DFT results

According to r²SCAN+rVV10, Al/P-codoped Hf$_{0.5}$Zr$_{0.5}$O$_2$ in the antipolar Pbca phase, 3.12 cation% Al and 3.12 cation% P (stress-free, one quasi-random Hf15Zr15AlPO64 cell) (remark: not checked against measurements) has a shortest axis of the pseudocubic unit cell of 5.009 Å, a middle pseudocubic lattice parameter of 5.068 Å and a pseudocubic long-axis length of 5.233 Å.
According to PBEsol, the nonpolar orthorhombic Pbcn polymorph of Hf$_{0.5}$Zr$_{0.5}$O$_2$ in which Y occupies 3.12% of the metal positions and H occupies 1.56% of the anion positions (stress-free, one quasi-random Zr16Hf15YO63H cell) (remark: not checked against measurements) has a shortest axis of the pseudocubic unit cell of 4.969 Å, a middle pseudocubic lattice parameter of 5.194 Å and a pseudocubic long-axis length of 5.671 Å.
According to LDA, antipolar orthorhombic (Pbca) Hf0.5Zr0.5O2 with Ga on 12.5% of the cation sites and compensating vacancies on 3.12% of the O sites (clamped to the polar phase's (001) plane at -2% biaxial strain, in its own lowest orientation, one quasi-random Hf14Zr14Ga4O62 cell) (remark: not checked against measurements) has a shortest axis of the pseudocubic unit cell of 4.875 Å, a middle pseudocubic lattice parameter of 5.088 Å and a pseudocubic long-axis length of 5.153 Å.
According to PBEsol, Sr-substituted Pbca Hf$_{0.5}$Zr$_{0.5}$O$_2$ (antipolar orthorhombic), Sr/(all cations) = 3.12%, compensating O vacancy site fraction = 1.56% (clamped to the polar phase's (111) plane at -2% biaxial strain, in its own lowest orientation, one quasi-random Zr16Hf15SrO63 cell) (remark: not checked against measurements) has a shortest axis of the pseudocubic unit cell of 4.986 Å, a middle pseudocubic lattice parameter of 5.055 Å and a pseudocubic long-axis length of 5.207 Å.
According to PBEsol, polar o-HfO$_2$ with 12.5% of the cations replaced by Sc and 3.12% of the O sites left vacant as compensation (clamped to the polar phase's (001) plane at +2% biaxial strain, in its own lowest orientation, one quasi-random Hf28Sc4O62 cell) (remark: not checked against measurements) has a shortest axis of the pseudocubic unit cell of 4.967 Å, a middle pseudocubic lattice parameter of 5.128 Å and a pseudocubic long-axis length of 5.306 Å.